Simulation summary

formula & symmetry & functional & result \\
\hline
monoclinic Sr$_{3}$Bi$_{3}$O$_{7}$ & P2$_{1}$/m & r²SCANh & calculated direct band gap 1.92 eV; calculated band gap including spin-orbit coupling 1.79 eV; density 6.53 g/cc; energy above the convex hull of competing phases 20 meV per atom \\
trigonal InSbSe & P3m1 & r²SCANh & calculated direct band gap 0.87 eV; calculated band gap including spin-orbit coupling 0.72 eV; density 5.24 g/cc; energy above the convex hull of competing phases 12 meV per atom \\
trigonal Cd$_{3}$Si$_{2}$Se$_{6}$ & P$\bar{3}$1c & HSE06 & calculated direct band gap 1.82 eV; calculated band gap including spin-orbit coupling 1.58 eV \\
orthorhombic ZnAl$_{2}$P$_{2}$S & Pmn2$_{1}$ & r²SCAN & calculated direct band gap 2.21 eV \\